DFT results

PdZrGe in Pnma, #62, geometry optimized at the r²SCAN level, axis convention b < a < c / r2SCAN with spin–orbit coupling (remark: its Fermi surface is small, so slight doping could change this greatly) / (ρ₀λ)_a, constant mean free path: 225 ×10⁻¹⁶ Ω m² / ρλ along the b axis at constant λ: 133 ×10⁻¹⁶ Ω m² / c-axis ρ₀λ figure of merit in the constant-mean-free-path approximation: 244 ×10⁻¹⁶ Ω m² / ρ×λ figure of merit (constant mean free path, from the isotropic average of the conductivity tensor): 187 ×10⁻¹⁶ Ω m²
9R Li, (11-20)-oriented single crystal, current in the (11-20) plane at 90° to [1-100], completely diffuse boundary scattering at the surfaces / r2SCAN + a Boltzmann size-effect model (remark: not checked against measurements) / ρ(295 K) of a square wire, w = h = 5 nm: 32.7 uOhm cm / ρ(295 K) of a square wire, w = h = 10 nm: 20.3 uOhm cm / ρ(295 K) of a square wire, w = h = 20 nm: 14.2 uOhm cm
bare Si(100), with buckled dimers (p(2×2)), band of the rock of CH3 bonded to C (mixed with the C-C stretch of CH3 bonded to C; rock of CH3 bonded to N; the 4th highest in wavenumber of 4 such; 2 modes per cell) at the reacting site after the step Hf(NEtMe)4 → Hf(NEtMe)3* + NEtMe*, 1.2 nm² cell / r2SCAN+rVV10 (remark: the product may have lower forms) / harmonic vibrational frequency (intensity-weighted average): 901 cm^-1 / harmonic frequency ω of the deuterated analog (D for H): 746 cm^-1
Mo(NH)(CO)(ad) → MoN(CO)(ad) + H(ad) on β-Mo2N(001) (Mo/N-terminated) / r2SCAN+rVV10//rev-vdW-DF2 (remark: this method puts whole depositions too far uphill) / reaction energy with each species adsorbed separately: 0.38 eV
Rh_i in amorphous Ti42Si8N50, largest interstitial voids as initial sites, relaxed, arithmetic mean over sites / DFT (r2SCAN) (remark: this method missed its lab check; a learned potential made the glass; single hops understate the barrier to diffusion) / migration barrier of the lowest-energy single hop, relative to its starting site: 0.94 eV / E_sol at the saddle point of the easiest hop, referenced to bulk Rh: 1.15 eV
one Re atom on free-standing monolayer h-BN with a 21.8° tilt boundary of pentagons and heptagons, with B-B bonds / r2SCAN+rVV10 (remark: this method missed its lab check) / most favourable site energy per Re atom relative to bulk Re: 6.63 eV / formation energy of the pass-through transition state, referenced to bulk Re: 8.58 eV / ΔE at the most stable site, relative to an adatom on the defect-free sheet: -1.11 eV / transition-state energy for passing through the sheet, relative to an adatom on the pristine sheet: 0.84 eV
Ge-I, substitutional iridium dopant, total spin moment of 0 μB in the +1 charge state and 1 μB in the 0 charge state / DFT (r2SCAN) (remark: such barriers missed their lab check, and real ones can be far lower) / Marcus barrier height for electron trapping at the defect with charge +1: 1.09 eV / classical activation energy for hole capture at charge 0, from the CC diagram: 0.21 eV / Marcus hole-capture barrier, q = 0: 0.19 eV
amorphous 10:1:1 indium-gallium-zinc oxide, O atom (bonded to 3 In; 3.92 Å from the defect) at interstitial H (charge -1; as H on metal; nearest metals In at 1.7 Å, In at 2.2 Å, Zn at 2.3 Å, Zn at 3.4 Å and In at 3.5 Å) / DFT (r2SCAN) (remark: not checked against measurements; a learned potential made the glass; usually not the lowest form at this charge; includes a lasting rearrangement of the glass; without the cell's charged background, about 0.2 eV higher per unit of positive charge; with the core hole its sign may differ) / O 1s binding energy shift in the initial-state approximation, relative to the O mean in the pristine film: -0.50 eV / initial-state ΔBE(O 1s) vs. the same atom without the defect: -0.02 eV
amorphous Al2O3 film surface with an areal OH density of 7.2/nm², reaction O-[C4H12NSi]* + HfCl4 → O-HfCl3* + [C4H12NSi]Cl at a full inhibitor layer of bis(dimethylamino)dimethylsilane (bound by SiMe2(NMe2)2 + H* → SiC4H12N* + C2H7N; 1.8 per nm²), less one molecule per cell,, 1.11 nm² supercell, gas pressure 10 Pa / transition-state theory on HSE06-D3(BJ)//r2SCAN+rVV10 (remark: not checked against measurements; an unconfirmed saddle; one patch of a glass that a learned potential made; the slab has a lower form; with estimated vibrations) / log10 of net reaction events per site per second at 150 °C, disregarding competing reactions: -20.2 / log10 of net reaction events per site per second at 250 °C, disregarding competing reactions: -13.8 / log10 of net reaction events per site per second at 350 °C, disregarding competing reactions: -9.5
dissociative (e,2e) ionization of gas-phase W(CO)(NH3) to CO⁺ and neutral W(NH3) / ωB97M-V//ωB97X-D3(BJ) (remark: not checked against measurements) / 0 K thermochemical threshold energy: 15.66 eV
bare ruthenium(0001), reaction Hf(NMe2)4 → C8H23HfN4* + H* (by C-H scission; Hf(NMe2)4 = tetrakis(dimethylamido)hafnium) at a full inhibitor layer of 2,2,6,6-tetramethyl-3,5-heptanedione (enol) (bound by Hthd → C11H19O2* + ½ H2; 1.9 per nm²), 1.57 nm² supercell, gas pressure 10 Pa / transition-state theory on r2SCAN+rVV10 (remark: not checked against measurements; with estimated vibrations) / Arrhenius activation energy of the reaction from the adsorbed state at 250 °C: 1.17 eV / log10(A / s⁻¹) for the reaction from the adsorbed state at 250 °C: 8.6 / log10(k/s⁻¹) from the adsorbed state at 250 °C: -2.6 / lg of the reactive collision probability at the surface at 250 °C: -16.2
the gas-phase addition CrO2Cl2 + H2 → Cr(OH)2Cl2 / transition-state theory with Eckart tunneling on ωB97M-V//ωB97X-D3(BJ) (remark: not checked against measurements; needs a change of spin, so may be far slower; may be far slower at low pressure; a path in another spin may be far faster) / log10 of the per-collision reaction probability for the singlet pathway at 100 °C in the high-pressure limit: -20.9 / log10 of the per-collision reaction probability for the singlet pathway at 200 °C in the high-pressure limit: -17.7 / log10 of the per-collision reaction probability for the singlet pathway at 300 °C in the high-pressure limit: -15.4 / log10 of the per-collision reaction probability for the singlet pathway at 400 °C in the high-pressure limit: -13.7
the reaction CH2N* → CH2* + N* on Ru/Si-terminated CsCl-type RuSi(110) / rev-vdW-DF2 / dTS(C-N), breaking bond: 1.94 angstrom / ν‡ (magnitude of the imaginary frequency, fixed slab): 499 cm^-1 / net Bader charge of the adsorbate at the transition state: -1.75 e / E_ZPE(TS) − E_ZPE(IS): -0.10 eV
3C-SiC in F-43m, interstitial Pt, with the pure elements as reservoirs / r2SCAN with HSE06 band edges (remark: a lower state may be missing; not checked against measurements) / formation energy with the Fermi level at midgap: 8.47 eV / q minimizing the formation energy E_f(q) at EF = Eg/2 above the VBM: 1 e
oxygen vacancy in 2:1:1 amorphous In-Ga-Zn oxide (In:Ga:Zn cation ratio), averaged across sites / r2SCAN + transition-state theory (remark: a learned potential made the glass; not checked against measurements) / log₁₀ Γv (Γv in s⁻¹), minimum-barrier vacancy hop, charge +2, T = 100 °C: 4.8 / log₁₀ Γv (Γv in s⁻¹), minimum-barrier vacancy hop, charge +2, T = 250 °C: 7.0 / log₁₀ Γv (Γv in s⁻¹), minimum-barrier vacancy hop, charge +2, T = 400 °C: 8.3
otherwise clean Si(001)-2×1 in which one Sb atom replaces the first atom's dimer partner, reaction H* + H* → H2(g) (recombinative desorption) at neighbouring atoms of two dimers in one row (Si-H and Si-H), 2.36 nm² surface cell / r2SCAN+rVV10 (remark: this method missed its lab check on barriers; a bare dimer is flat rather than buckled in some state) / energy barrier: 2.28 eV / reverse barrier from the adsorbed products: 0.10 eV